DFT results

Task: estimate the PBEsol result for MoW2O9 in Cmmm (remark: doubtful: it includes the strain energy of another functional's geometry).
Answer: energy of mixing from WO3 and MoO3 in the P6/mmm structure 0.988 meV/atom

Q: What does SevenNet-l3i5 (machine-learned potential) give for Mo$_2$WO$_9$ in No. 65 (remark: doubtful: the cell and its end members may not have kept one structure)?
A: The energy of mixing from WO3 and MoO3 in the P6/mmm structure is 1.677 meV/atom.